compound  symmetry  system  functional  calculated bandgap [eV]
trigonal Mo2Pt3  P-3m1  in the Mo2Ru3 lattice  DFT-PBE  0.00